triclinic Be$_{2}$BNO$_{6}$ [P1] by a learned potential, on a structure that the potential relaxed and DFT didn't → MLIP-relaxed volume (no DFT relaxation) 10.56 Å3/atom, MLFF formation energy E$_{form}$ of the MLFF-optimised structure without DFT re-optimisation -2.031 eV per atom, energy relative to competing phases from a machine-learning potential, on a geometry optimized with the potential but not with DFT -33 meV atom⁻¹
monoclinic NiN$_{2}$O$_{2}$F$_{4}$ [C2/m] by r2SCAN+rVV10 → volume per atom 11.4 Å3/atom